Relaxed structures from a DFT study of Sb on As's site at the As core of the perfect 60° dislocation in GaAs (F-43m)

They can include metastable forms and reference structures, such as a clean host or a free molecule. Learned potentials proposed many of the starting structures, and made any amorphous part.

The defect in the dipole's cell (As287Ga288Sb, charge -2), relaxed in r2SCAN:
576
Lattice="18.9511 -19.7375 -0.8986 22.6495 19.7375 0.508 0 0 16.0337" pbc="T T T"
As 24.823 -0.431 -0.234
As 23.018 -3.709 0.003
Ga 18.343 -2.878 -0.005
Ga 25.325 -2.869 0.002
Ga 23.184 -6.171 0.136
As 16.107 -3.755 0.086
As 20.643 -16.86 0.208
Ga 23.021 -16.028 0.205
As 23.19 -13.561 0.233
Ga 25.555 -12.768 0.25
As 25.607 -10.278 0.226
Ga 20.929 -9.453 0.219
As 20.876 -6.993 0.159
As 27.958 -6.922 0.2
Ga 16.27 -6.195 0.223
As 30.343 -3.436 0.175
Ga 16.122 -16.034 0.266
As 16.277 -13.58 0.326
Ga 18.58 -12.74 0.264
As 18.624 -10.285 0.265
Ga 27.953 -9.438 0.268
Ga 30.3 -5.984 0.279
Ga 14.069 -9.482 0.386
As 14.014 -7.06 0.391
Ga 11.661 -3.085 0.445
As 11.785 -10.289 0.514
Ga 32.876 -2.737 0.498
Sb 11.151 -0.541 0.465
Ga 9.465 -6.373 0.625
As 7.154 -7.054 0.73
As 9.46 -3.992 0.746
As 40.425 -0.435 0.663
As 33.519 -0.317 0.724
Ga 35.919 0.443 0.678
As 36.466 2.868 0.835
Ga 5.151 -2.862 0.883
Ga 1.188 0.443 1.05
Ga 32.134 3.964 1.011
Ga 34.442 7.041 0.963
As 5.66 -0.445 1.086
Ga 8.064 0.336 1.081
As 8.815 2.736 1.133
As 32.129 6.357 1.066
As 29.896 3.116 1.167
As 11.32 6 1.247
Ga 29.811 10.277 1.17
Ga 11.369 3.444 1.263
Ga 13.654 6.93 1.333
Ga 27.56 7.079 1.255
As 13.659 9.448 1.278
As 27.518 9.498 1.268
Ga 25.323 13.589 1.348
Ga 25.452 3.741 1.412
As 18.411 6.154 1.412
As 25.314 6.188 1.357
Ga 20.716 6.983 1.409
As 20.67 9.445 1.381
Ga 16.003 10.275 1.353
Ga 22.973 10.282 1.357
As 23.022 12.738 1.386
As 16.063 12.761 1.357
Ga 18.421 13.56 1.401
As 25.488 16.039 1.427
As 14.477 -0.533 1.546
As 16.266 2.84 1.467
As 23.216 2.86 1.506
Ga 18.566 3.689 1.496
As 18.621 16.022 1.461
Ga 20.989 16.866 1.472
As 21.368 -0.441 1.747
Ga 16.701 0.392 1.679
Ga 23.623 0.419 1.729
As 28.275 -0.355 1.771
As 19.524 -3.717 2.021
As 26.607 -3.655 2.049
Ga 21.8 -2.882 1.979
Ga 30.282 0.885 2.026
Ga 14.941 -2.924 2.072
Ga 28.955 -2.763 2.115
Ga 19.534 -16.024 2.221
Ga 22.04 -12.735 2.238
As 22.093 -10.27 2.225
Ga 24.425 -9.454 2.22
As 17.422 -7.014 2.227
As 24.39 -6.979 2.155
Ga 19.701 -6.171 2.155
Ga 26.718 -6.134 2.18
As 17.2 -16.882 2.257
As 19.71 -13.564 2.261
Ga 15.179 -12.732 2.345
As 29.121 -10.319 2.29
Ga 17.483 -9.46 2.275
As 31.477 -6.886 2.312
As 15.199 -10.297 2.376
Ga 12.88 -6.285 2.424
As 12.77 -3.878 2.425
Ga 10.638 -9.52 2.542
Ga 33.853 -6.118 2.457
As 34.02 -3.638 2.507
As 10.614 -7.122 2.6
Ga 36.449 -2.862 2.572
As 36.979 -0.432 2.672
Ga 39.35 0.421 2.676
Ga 6.069 -6.209 2.76
Ga 8.452 -3.1 2.797
Ga 32.57 0.718 2.768
As 6.15 -3.778 2.859
Ga 35.459 3.783 2.861
As 35.538 6.208 2.945
As 33.168 3.078 2.983
As 9.017 -0.729 3.11
As 2.251 -0.414 3.053
Ga 4.62 0.44 3.089
As 5.199 2.862 3.106
Ga 7.649 3.618 3.135
Ga 30.994 7.115 3.095
Ga 28.766 3.909 3.185
As 7.762 6.109 3.159
As 28.714 6.319 3.243
Ga 10.142 6.891 3.231
As 30.964 9.517 3.151
As 12.676 2.705 3.309
Ga 12.489 10.325 3.263
Ga 26.391 10.309 3.288
As 26.42 12.744 3.335
Ga 13.144 0.237 3.42
As 26.602 2.914 3.421
Ga 14.994 3.636 3.428
As 14.881 6.121 3.359
As 21.886 6.16 3.417
Ga 17.208 6.966 3.402
Ga 24.164 7.007 3.366
As 17.181 9.442 3.365
As 24.112 9.457 3.354
Ga 19.508 10.264 3.386
As 19.569 12.729 3.403
Ga 21.895 13.566 3.401
Ga 24.42 16.891 3.448
As 19.774 2.857 3.524
Ga 22.047 3.703 3.496
As 22.09 16.023 3.466
As 17.913 -0.446 3.726
Ga 20.171 0.411 3.715
Ga 27.05 0.495 3.726
As 24.823 -0.431 3.774
As 23.018 -3.709 4.012
Ga 18.342 -2.881 4.006
Ga 25.325 -2.87 4.011
Ga 23.184 -6.172 4.144
As 16.105 -3.753 4.095
As 20.642 -16.86 4.217
Ga 23.021 -16.026 4.215
As 23.189 -13.56 4.241
As 25.607 -10.278 4.234
Ga 20.929 -9.453 4.227
As 20.876 -6.992 4.167
As 27.959 -6.922 4.208
Ga 16.271 -6.194 4.232
As 30.343 -3.436 4.184
Ga 16.122 -16.034 4.275
As 16.277 -13.579 4.335
Ga 25.554 -12.767 4.258
Ga 18.58 -12.74 4.273
As 18.624 -10.285 4.273
Ga 27.954 -9.439 4.276
Ga 30.3 -5.984 4.287
Ga 14.071 -9.489 4.4
As 14.019 -7.069 4.41
Ga 11.642 -3.02 4.43
As 11.128 -0.646 4.394
As 11.785 -10.29 4.523
Ga 32.875 -2.737 4.506
Ga 9.474 -6.371 4.634
As 7.16 -7.049 4.739
As 40.422 -0.435 4.673
As 33.518 -0.317 4.732
Ga 35.918 0.443 4.686
As 9.468 -3.988 4.758
As 36.465 2.868 4.844
Ga 5.162 -2.855 4.891
Ga 32.134 3.964 5.02
Ga 34.442 7.04 4.972
As 5.695 -0.439 5.085
Ga 8.117 0.335 5.096
Ga 1.183 0.444 5.062
As 8.817 2.741 5.144
As 32.129 6.356 5.075
As 29.897 3.116 5.175
Ga 29.814 10.281 5.178
Ga 11.358 3.449 5.277
As 11.317 6 5.257
Ga 13.652 6.924 5.341
Ga 27.562 7.081 5.263
As 13.658 9.444 5.286
As 27.521 9.501 5.276
Ga 25.453 3.742 5.42
As 18.407 6.149 5.42
As 25.315 6.189 5.366
Ga 20.713 6.981 5.417
As 20.669 9.442 5.39
Ga 16.001 10.272 5.362
Ga 22.972 10.282 5.366
As 23.024 12.739 5.394
As 16.062 12.758 5.366
Ga 18.42 13.558 5.41
Ga 25.326 13.592 5.356
As 25.497 16.043 5.435
As 14.443 -0.547 5.548
As 16.257 2.832 5.474
As 23.217 2.86 5.515
Ga 18.559 3.683 5.503
As 18.619 16.021 5.469
Ga 20.988 16.866 5.482
Ga 16.674 0.384 5.674
Ga 23.625 0.419 5.739
As 21.37 -0.442 5.757
As 28.276 -0.356 5.778
As 19.524 -3.718 6.031
Ga 21.8 -2.882 5.988
Ga 30.283 0.885 6.033
As 26.608 -3.656 6.057
Ga 14.933 -2.929 6.081
Ga 28.956 -2.763 6.123
Ga 19.533 -16.022 6.229
Ga 22.039 -12.734 6.246
As 22.094 -10.269 6.233
Ga 24.425 -9.454 6.228
As 17.423 -7.014 6.236
As 24.391 -6.979 6.163
Ga 19.702 -6.172 6.165
Ga 26.718 -6.134 6.188
As 17.199 -16.882 6.265
As 19.71 -13.564 6.269
As 29.12 -10.319 6.299
Ga 17.484 -9.46 6.284
As 31.477 -6.887 6.32
Ga 15.18 -12.734 6.356
As 15.201 -10.299 6.389
Ga 12.87 -6.265 6.425
As 12.749 -3.852 6.413
Ga 33.853 -6.119 6.465
As 34.019 -3.639 6.515
Ga 10.639 -9.521 6.551
As 10.613 -7.123 6.611
Ga 36.447 -2.863 6.58
As 36.976 -0.432 6.68
Ga 39.345 0.421 6.684
Ga 6.072 -6.205 6.768
Ga 8.457 -3.094 6.806
Ga 32.57 0.718 6.776
As 6.154 -3.774 6.869
Ga 35.459 3.782 6.869
As 33.168 3.079 6.991
As 35.538 6.208 6.954
As 9.039 -0.728 7.115
As 2.262 -0.413 7.056
Ga 4.638 0.438 7.088
As 5.201 2.863 7.114
Ga 7.65 3.619 7.146
Ga 30.994 7.116 7.104
Ga 28.767 3.91 7.194
As 7.76 6.11 7.168
Ga 10.14 6.892 7.241
As 30.965 9.518 7.16
As 12.673 2.704 7.317
As 28.715 6.319 7.251
Ga 12.489 10.324 7.271
Ga 26.392 10.311 7.296
As 26.423 12.746 7.343
Ga 13.148 0.236 7.432
As 26.603 2.915 7.429
Ga 14.991 3.635 7.437
As 14.88 6.12 7.368
As 21.885 6.159 7.425
Ga 17.207 6.964 7.411
Ga 24.163 7.008 7.374
As 17.18 9.441 7.374
As 24.113 9.458 7.362
Ga 19.507 10.263 7.394
As 19.57 12.728 7.411
Ga 21.896 13.566 7.409
As 19.771 2.856 7.531
Ga 22.046 3.702 7.504
As 22.093 16.023 7.474
Ga 24.425 16.892 7.454
As 17.899 -0.447 7.725
Ga 20.161 0.409 7.718
Ga 27.053 0.496 7.733
As 24.827 -0.431 7.781
As 23.02 -3.71 8.02
Ga 18.337 -2.88 8.012
Ga 25.326 -2.87 8.019
As 16.1 -3.754 8.103
As 20.642 -16.86 8.224
Ga 23.021 -16.025 8.222
As 23.189 -13.559 8.249
As 25.607 -10.277 8.242
Ga 20.93 -9.453 8.236
As 20.877 -6.993 8.176
As 27.958 -6.921 8.217
Ga 16.268 -6.194 8.24
Ga 23.185 -6.172 8.152
As 30.343 -3.436 8.192
Ga 16.122 -16.035 8.284
As 16.278 -13.582 8.344
Ga 25.554 -12.766 8.266
Ga 18.58 -12.74 8.281
As 18.625 -10.285 8.282
Ga 27.953 -9.437 8.284
Ga 30.3 -5.984 8.295
Ga 14.068 -9.48 8.406
As 14.011 -7.056 8.411
Ga 11.644 -3.016 8.439
As 11.138 -0.641 8.401
As 11.785 -10.289 8.532
Ga 32.875 -2.737 8.515
Ga 9.474 -6.367 8.643
As 7.161 -7.047 8.747
As 40.422 -0.435 8.677
As 33.517 -0.317 8.741
Ga 35.917 0.443 8.695
As 9.469 -3.984 8.768
Ga 5.163 -2.853 8.899
As 36.465 2.868 8.852
Ga 32.134 3.964 9.028
Ga 34.442 7.041 8.98
As 5.699 -0.439 9.092
Ga 8.126 0.332 9.096
Ga 1.183 0.444 9.062
As 32.13 6.357 9.083
As 8.819 2.742 9.153
As 29.897 3.116 9.184
Ga 29.814 10.283 9.186
Ga 11.357 3.451 9.284
As 11.316 6.002 9.266
Ga 13.652 6.925 9.35
Ga 27.562 7.082 9.271
As 13.658 9.444 9.294
As 27.522 9.502 9.284
Ga 25.454 3.743 9.428
As 18.408 6.15 9.428
As 25.316 6.19 9.373
Ga 20.714 6.982 9.425
As 20.67 9.443 9.398
Ga 16.001 10.272 9.369
Ga 22.973 10.283 9.374
As 23.025 12.739 9.402
As 16.063 12.758 9.373
Ga 18.42 13.558 9.417
Ga 25.327 13.593 9.364
As 25.498 16.043 9.442
As 16.259 2.834 9.482
As 23.218 2.861 9.521
Ga 18.561 3.684 9.511
As 18.62 16.021 9.477
Ga 20.988 16.866 9.488
As 14.446 -0.543 9.556
Ga 16.677 0.387 9.683
Ga 23.627 0.419 9.742
As 21.373 -0.442 9.756
As 28.276 -0.355 9.788
As 19.523 -3.718 10.036
Ga 21.8 -2.882 9.995
Ga 30.282 0.886 10.045
As 26.608 -3.655 10.066
Ga 14.931 -2.927 10.09
Ga 28.956 -2.763 10.132
Ga 19.534 -16.024 10.237
As 22.094 -10.27 10.242
Ga 24.425 -9.454 10.238
As 17.423 -7.015 10.242
As 24.391 -6.979 10.172
Ga 19.702 -6.172 10.171
Ga 26.718 -6.134 10.197
As 17.2 -16.883 10.274
As 19.71 -13.565 10.277
Ga 22.04 -12.735 10.255
As 29.12 -10.316 10.307
Ga 17.484 -9.461 10.291
As 31.477 -6.885 10.328
Ga 15.179 -12.732 10.362
As 15.2 -10.297 10.392
Ga 12.869 -6.259 10.434
As 12.747 -3.846 10.426
Ga 33.853 -6.118 10.473
As 34.019 -3.638 10.523
Ga 10.639 -9.519 10.56
As 10.613 -7.12 10.62
Ga 36.449 -2.862 10.588
As 36.978 -0.432 10.688
Ga 39.349 0.42 10.692
Ga 6.072 -6.204 10.776
Ga 8.458 -3.089 10.815
Ga 32.57 0.718 10.786
As 6.156 -3.773 10.877
Ga 35.459 3.782 10.878
As 33.169 3.079 11
As 35.539 6.208 10.962
As 9.043 -0.723 11.122
As 2.253 -0.413 11.059
Ga 4.622 0.44 11.084
As 5.2 2.863 11.12
Ga 30.994 7.116 11.112
Ga 7.651 3.622 11.154
Ga 28.767 3.91 11.202
As 7.76 6.112 11.175
Ga 10.14 6.896 11.249
As 30.965 9.519 11.168
As 12.677 2.708 11.321
As 28.715 6.32 11.259
Ga 12.489 10.326 11.279
Ga 26.393 10.312 11.304
Ga 13.138 0.238 11.432
As 26.602 2.915 11.437
Ga 14.996 3.637 11.446
As 14.882 6.121 11.377
As 21.887 6.161 11.433
Ga 17.209 6.966 11.419
Ga 24.165 7.009 11.382
As 17.181 9.442 11.382
As 24.114 9.459 11.37
Ga 19.508 10.264 11.402
As 19.569 12.729 11.418
As 26.423 12.747 11.352
Ga 21.895 13.566 11.416
As 19.777 2.858 11.537
Ga 22.049 3.704 11.511
As 22.091 16.023 11.481
Ga 24.422 16.891 11.46
As 17.923 -0.446 11.721
Ga 20.178 0.411 11.72
Ga 27.05 0.496 11.743
As 24.823 -0.43 11.79
As 23.018 -3.709 12.028
Ga 18.341 -2.881 12.019
Ga 25.325 -2.869 12.027
As 16.104 -3.755 12.11
As 20.643 -16.861 12.233
Ga 23.022 -16.028 12.229
Ga 20.929 -9.453 12.244
As 20.876 -6.993 12.184
As 27.959 -6.921 12.226
Ga 16.271 -6.194 12.247
Ga 23.184 -6.172 12.161
As 30.343 -3.436 12.201
Ga 16.122 -16.034 12.292
As 23.19 -13.561 12.258
Ga 25.554 -12.767 12.276
Ga 18.58 -12.74 12.29
As 18.625 -10.285 12.29
As 25.607 -10.278 12.251
Ga 27.953 -9.437 12.293
Ga 30.3 -5.984 12.304
As 16.277 -13.58 12.351
Ga 14.069 -9.482 12.411
As 14.015 -7.061 12.414
As 11.134 -0.631 12.427
As 11.785 -10.289 12.54
Ga 11.639 -3.007 12.454
Ga 32.876 -2.737 12.523
Ga 9.473 -6.364 12.652
As 40.424 -0.435 12.687
As 33.518 -0.317 12.749
Ga 35.919 0.442 12.703
As 7.16 -7.047 12.756
As 9.466 -3.981 12.779
Ga 5.158 -2.857 12.905
As 36.466 2.868 12.861
Ga 32.134 3.964 13.037
Ga 34.442 7.041 12.988
As 5.671 -0.437 13.086
Ga 8.077 0.342 13.077
Ga 1.187 0.443 13.073
As 32.13 6.357 13.091
As 8.817 2.74 13.159
As 29.896 3.116 13.192
Ga 29.814 10.283 13.195
Ga 11.367 3.461 13.287
As 11.318 6.008 13.272
Ga 27.562 7.082 13.28
As 13.659 9.449 13.302
As 27.521 9.502 13.293
Ga 25.453 3.742 13.437
As 18.412 6.154 13.436
As 25.315 6.19 13.382
Ga 13.655 6.931 13.357
Ga 20.716 6.984 13.432
As 20.671 9.445 13.406
Ga 16.003 10.275 13.377
Ga 22.973 10.283 13.381
As 23.024 12.739 13.41
As 16.063 12.761 13.382
Ga 18.421 13.56 13.426
Ga 25.325 13.592 13.372
As 25.493 16.042 13.449
As 14.497 -0.547 13.524
As 16.269 2.838 13.489
As 23.217 2.861 13.531
Ga 18.568 3.689 13.517
As 18.62 16.022 13.485
Ga 20.989 16.866 13.496
Ga 16.714 0.39 13.678
As 21.369 -0.441 13.77
As 28.275 -0.355 13.796
Ga 23.624 0.419 13.754
As 19.524 -3.717 14.045
Ga 21.8 -2.881 14.004
As 26.607 -3.655 14.074
Ga 14.94 -2.929 14.1
Ga 28.955 -2.763 14.14
Ga 30.282 0.885 14.052
Ga 19.534 -16.024 14.246
Ga 24.425 -9.454 14.246
As 24.391 -6.979 14.181
Ga 19.701 -6.171 14.18
Ga 26.718 -6.134 14.205
As 17.2 -16.882 14.282
As 19.71 -13.565 14.286
Ga 22.04 -12.736 14.263
As 22.094 -10.27 14.25
As 29.12 -10.318 14.316
Ga 17.484 -9.46 14.3
As 17.422 -7.014 14.251
As 31.477 -6.886 14.337
Ga 15.179 -12.732 14.37
As 15.2 -10.297 14.4
Ga 12.874 -6.267 14.436
As 12.756 -3.855 14.427
Ga 33.853 -6.118 14.482
As 34.02 -3.638 14.532
Ga 10.639 -9.519 14.567
As 10.614 -7.12 14.627
Ga 36.449 -2.862 14.597
As 36.98 -0.432 14.697
Ga 39.35 0.42 14.701
Ga 6.064 -6.212 14.784
Ga 8.437 -3.096 14.822
Ga 32.57 0.718 14.794
As 6.14 -3.784 14.886
Ga 35.459 3.782 14.886
As 33.169 3.079 15.008
As 35.538 6.208 14.97
As 8.928 -0.719 15.1
As 2.258 -0.414 15.072
Ga 4.63 0.438 15.101
As 5.2 2.861 15.13
Ga 30.994 7.116 15.12
Ga 7.649 3.617 15.16
Ga 28.766 3.91 15.21
As 7.762 6.109 15.185
As 30.965 9.518 15.176
As 12.717 2.756 15.32
As 28.715 6.319 15.268
Ga 10.142 6.893 15.259
Ga 12.489 10.326 15.288
Ga 26.39 10.308 15.313
Ga 13.279 0.311 15.398
As 26.602 2.915 15.446
As 14.896 6.148 15.385
As 21.885 6.16 15.442
Ga 17.221 6.982 15.427
Ga 24.163 7.007 15.391
As 17.187 9.453 15.39
As 24.111 9.456 15.378
Ga 19.513 10.27 15.411
As 19.572 12.733 15.427
As 26.416 12.742 15.36
Ga 21.897 13.568 15.425
As 19.774 2.858 15.548
Ga 15.024 3.674 15.451
Ga 22.047 3.703 15.521
As 22.092 16.025 15.49
Ga 24.423 16.892 15.47
As 17.908 -0.444 15.744
Ga 20.168 0.411 15.736
Ga 27.05 0.496 15.751
